Simulation summary

| crystal | case | theory | remark | result |
|---|---|---|---|---|
| an isolated pair of neutral Si and Ni atoms | lowest electronic state found, relative to the separate atoms | scalar-relativistic MP2 | not checked against measurements | V(r = 0.5 Å) 768.6 eV; V(r = 0.6 Å) 443.4 eV; V(r = 0.7 Å) 262.3 eV; V(r = 0.9 Å) 85.66 eV; V(r = 1 Å) 49.98 eV; V(r = 1.1 Å) 29.31 eV |
| Rh + W system (two neutral atoms in free space) | lowest electronic state found, relative to the separated-atom limit | scalar-relativistic PBE0 | not checked against measurements; lacks spin-orbit coupling, which matters here | V(r = 1.1 Å) 135.9 eV; V(r = 1.2 Å) 80.89 eV; V(r = 1.3 Å) 47.11 eV; V(r = 1.4 Å) 26.34 eV; V(r = 1.5 Å) 13.68 eV; V(r = 1.6 Å) 6.085 eV |